Compound  Symmetry  Functional  Voigt–Reuss–Hill shear modulus [GPa]  Aggregate Young's modulus Y (VRH) [GPa]  Single-crystal elastic constant C11 [GPa]  Single-crystal elastic constant C12 [GPa]  Single-crystal elastic constant C13 [GPa]  Single-crystal elastic constant C33 [GPa]
Ge4S7Te  R3m, #160  HSE06  29.31  74.68  96.67  33.73  28.44  123.3
SnZr2  I4/mmm, #139  PET-OMAD-S (machine-learned potential)  27.64  76.03  121.3  119.0  70.80  153.9